1. Nb2WRu4Co (space group C2/m): DFT (r2SCAN) density of states N(E) averaged over approximately EF ± 0.2 eV 1.017 states/eV per atom
2. SrCaIrAuIn4 (space group P1): DFT (r2SCAN) a-axis lattice constant 5.865 angstrom, lattice parameter b 8.632 angstrom, c-axis length 9.066 angstrom, ρ 8.459 g cm⁻³, ⟨dNN⟩ 2.846 angstrom, minimum first-shell distance around Sr 3.066 angstrom
3. Mn₂HfZr₂S₈ (space group No. 12): OFR2 (remark: doubtful: it includes the strain energy of another functional's geometry) formation energy -1.40 eV/atom
4. CaRu₂BSi₂ (space group No. 123): DFT (PBEsol) min. optical phonon freq. at Γ (imag. as negative) -44.40 cm⁻¹
5. SiTe (space group No. 186): BEEF-vdW V/N 33.2 A^3/atom
6. Ac₂SiI₂ (space group No. 164), under biaxial strain of +2% in the (0001) plane, other dimensions fixed: r2SCANh computed min. direct gap 1.080 eV
7. Ba4ZnAg2Al (space group Cm): DFT (r2SCAN) V/N 36.3 A^3/atom
8. Hg3Zn4S3Te4 (space group R3m): DFT (r2SCAN) formation energy -0.42 eV/atom
9. YGeNO₂ (space group No. 74): hybrid DFT (HSE06) computed min. direct gap 2.880 eV, reciprocal of the direction-averaged inverse hole effective mass 0.730 m_0
10. Ga₅B₃N₇Sb (space group No. 156): r2SCAN+rVV10 ρ 5.715 g cm⁻³, ⟨dNN⟩ 1.780 angstrom, a-axis lattice constant 2.948 angstrom, c-axis length 23.20 angstrom, avg. 1NN shell distance (Sb site) 2.657 angstrom
11. Ta₃NbO₁₀ (space group No. 8), (001) plane strained biaxially by +1.6%: hybrid DFT (HSE06) a-axis lattice constant 7.788 angstrom, lattice parameter b 7.817 angstrom, c-axis length 6.738 angstrom, ρ 6.731 g cm⁻³, ⟨dNN⟩ 1.938 angstrom, minimum first-shell distance around O 1.862 angstrom
12. Cd6Se5Te (space group P-3m1): DFT (PBEsol) V/N 23.1 A^3/atom
13. La₂P (space group No. 139): SevenNet-0 (machine-learned potential) V/N 27.6 A^3/atom
14. ZrCr₂MnO₈ (space group No. 8): HSE03 largest atomic spin magnetic moment 2.624 Bohr magnetons
15. Mg₂GeO₄ (space group No. 122), (001) plane strained biaxially by -1.5%: hybrid DFT (HSE06) ε⊥ (normal to the (001) plane) 1.705 %
16. AcRuCoO6 (space group P-31m): DFT (r2SCAN) net magnetization 0.44 μB/atom